Calculated properties

DFT-r2SCAN run on substitutional Ag on Cu sites at the (112)[1-10] symmetric tilt grain boundary of θ-phase CuAl2, Cu substitutional site, 0.2 Å off the boundary plane, 1 solute/0.83 nm² (remark: not checked against measurements) finished: E_seg vs. substitutional solute in bulk CuAl2 (E_seg < 0: segregation favored) = -0.26 eV
DFT-r2SCAN run on cobalt substituting for copper at the coincidence interface between Al-terminated θ-CuAl2(001) and Ta-terminated WC-type TaN(0001), solute replacing the most open Cu atom, one per 1.08 nm², 3:15 surface-cell coincidence, 15° rotation, strain on TaN 0.1% and -3.7% (remark: not checked against measurements; an idealized interface, with no sites tried inside the TaN) finished: E_seg vs. substitutional solute in bulk CuAl2 (E_seg < 0: segregation favored) = 0.22 eV